r²SCAN gives Zn$_4$S$_2$SeTe (P4/mmm) a mass per unit volume of 5.848 g/cm³, a mean nearest-neighbor separation of 2.568 Å, an a-axis lattice constant of 3.772 Å, a cell length c of 10.62 Å and a mean Zn-site bond distance (CN = 6) of 2.663 Å. HSE06 predicts that In$_2$Ga$_3$Al$_3$P$_8$ (P3m1) has a mass per unit volume of 3.679 g/cm³, a mean nearest-neighbor separation of 2.388 Å, an a-axis lattice constant of 3.929 Å, a cell length c of 25.91 Å and a mean P-site bond distance (CN = 4) of 2.415 Å. r²SCAN gives MgMn$_4$Ga$_3$ (R$\bar{3}$m) a mass per unit volume of 6.283 g/cm³, a mean nearest-neighbor separation of 2.618 Å, an a-axis lattice constant of 4.385 Å, a cell length c of 21.58 Å and an average distance from the Mn site to its first coordination shell of 2.790 Å. PBEsol gives Ba$_2$IrCoCd$_4$ (Amm2) a mass per unit volume of 8.296 g/cm³, a mean nearest-neighbor separation of 2.799 Å, an a-axis lattice constant of 8.037 Å, a lattice parameter b of 4.407 Å, a cell length c of 11.03 Å and a mean Co-site bond distance (CN = 6) of 2.720 Å.